First-principles data

## orthorhombic ordered Sn0.75Ge0.25O2 (space group No. 47), biaxially strained by -1% in the (001) plane
PET-OMat-S (machine-learned potential) results
energy relative to the unstrained cell: 3.918 meV/atom
mean in-plane stress, positive in tension: -5.330 GPa

## γ-CuI (space group No. 216), biaxially strained by -2.25% in the (111) plane
GFN1-xTB (tight binding) results
hole mass (harmonic mean over directions): 0.834 m_e
energy relative to the unstrained cell: 8.658 meV/atom
mean in-plane stress, positive in tension: -2.091 GPa
measured: unstrained CuI (γ, F-43m): hole mass 1.4 m_e

## half-Heusler YPtSb
r2SCAN results
lowest optical phonon at the zone centre (negative if imaginary): 124.8 cm⁻¹

## tetragonal NbCoAl2 (space group No. 119)
PBE results
volume: 15 Å³ per atom

## monoclinic Al2Zr2O7 (space group No. 12)
PET-OMat-S+D3(BJ) (machine-learned potential) results
volume: 13 Å³ per atom

## monoclinic ordered NiGe0.5Si0.5 (space group No. 11)
PBEsol results
density of states within about 0.2 eV of the Fermi level: 0.293 states/eV per atom

## LiNiO2 (space group P4/mmm)
vdW-DF results
elastic Debye temperature: 684.8 K

## trigonal AlB2As3 (space group No. 156), biaxially strained by -0.8% in the (0001) plane
LDA results
volume: 16 Å³ per atom

## 4H-Ge (space group No. 194)
CHGNet 0.3.0 (machine-learned potential) results
elastic constant C44: 4.49 GPa
Poisson's ratio (Hill average): 0.465
Vickers hardness (empirical estimate): 0.595 GPa
longitudinal speed of sound in a polycrystal: 3.446 km/s
transverse speed of sound in a polycrystal: 0.883 km/s
elastic Debye temperature: 104.2 K
measured: Ge (Fd-3m): Poisson's ratio 0.26 (296 K), Knoop hardness 750 kgf/mm² (25 g load, orientation-dependent), longitudinal speed of sound 5.5 km/s (single crystal), transverse speed of sound 3.1 km/s (293 K), Debye temperature 374 K

## NbZn2 (space group Fd-3m), on the lattice of ZrZn2
PBEsol results
density of states within about 0.2 eV of the Fermi level: 0.432 states/eV per atom

## Bi2Te3-type In2Te3 (space group R-3m)
PBE+D3(BJ) results
density of states at the Fermi level: 0.239 states/eV per atom
shear modulus (Hill average): 16.99 GPa
Young's modulus (Hill average): 45.01 GPa
elastic constant C11: 77.24 GPa
elastic constant C12: 30.88 GPa
elastic constant C13: 29.48 GPa

## rhombohedral CaB2PtO6 (space group No. 148)
PBE results
hole mass (harmonic mean over directions): 2.330 m_e

## monoclinic ordered Sc1.5Al1.5YN4 (space group No. 8)
PBE results
volume: 12 Å³ per atom

## monoclinic ordered Hf0.5Ti0.5GeO4 (space group No. 12), biaxially strained by +2% in the (010) plane
r2SCAN results
volume: 11 Å³ per atom

## trigonal S (space group No. 154)
LDA results
remark: doubtful: it relaxed to a cell whose proportions differ from the given one's by over 8%
elastic constant C33: 142.2 GPa
elastic constant C44: 27.34 GPa
Poisson's ratio (Hill average): 0.272
longitudinal speed of sound in a polycrystal: 4.135 km/s
transverse speed of sound in a polycrystal: 2.313 km/s
elastic Debye temperature: 279.0 K
measured: S (amorphous, glassy): Poisson's ratio 0.379 (273 K); S (α, orthorhombic, Fddd): Debye temperature 527 K (298 K)

## alpha-GeTe, biaxially strained by -0.8% in the (10-10) plane
PBE results
calculated band gap: 0.3 eV
measured: unstrained GeTe (R3m): optical gap 0.8 eV (crystalline, approximate absorption edge, probably Burstein-shifted above the true gap)